Simulation summary

PBEsol run on Cs2Sn2O3 (R-3m) finished: bulk modulus = 25 GPa
EV93 run on (10-10) Ti3TaSn2 surface (P-3m1), 16.1 Å film finished: work function = 3.73 eV
HSE06 run on (110) CaLa4Y surface (P4/mmm), 10.4 Å film finished: computed band gap = 0.00 eV
r2SCAN+SOC run on ThSi2-type yttrium disilicide, Zr dopant on an Y site, 1 in 10 finished: density of states within about 0.4 eV of the Fermi level = 0.406 states/eV per atom